Mg$_{6}$SSe$_{5}$ in Cm was studied in DFT-r2SCAN, where its volume equals 25.6 Å^3/atom.